near-interface Si dangling bond with three O neighbours in SiO2/Si(001) (model 2), 2.6 Å into the amorphous SiO2 from interface 1, total charge +1, reaction: Si-H + H on an anion → bare Si + H2
functional: r²SCAN
remark: one path at one site in one model; the same calculation in HSE06 missed its lab check
transition-state energy relative to the isolated neutral dangling bond, gas-phase H2 and a hole at the Si valence-band maximum: 0.39 eV
final-state energy minus the summed energies of the lone neutral dangling bond, gas-phase H2 and a hole at the Si valence band edge: 0.16 eV